Calculated properties

tetragonal NaCa$_{2}$SbO [P4/mmm]
functional: r²SCAN
DOS effective mass m$_{d}$* of the conduction band: 0.27 m_e
effective density of states in the conduction band at 300 K: 3.5e+18 cm^-3
energy separation between the two lowest conduction bands: 1.32 eV
hole eff. mass: 0.28 m_e
density of states effective mass of holes: 0.50 m_e
valence band effective density of states N$_{v}$ at 300 K: 8.8e+18 cm^-3

orthorhombic MgFe$_{2}$O(PO$_{4}$)$_{2}$ [Pnma]
functional: r2SCAN+U
DOS effective mass m$_{d}$* of the conduction band: 6.4 m_e
effective density of states in the conduction band at 300 K: 4.1e+20 cm^-3
energy offset of the next same-spin conduction band: 0.00 eV
E$_{CBM}$(opposite spin) − E$_{CBM}$: 0.60 eV
hole eff. mass: 5.2 m_e
density of states effective mass of holes: 12 m_e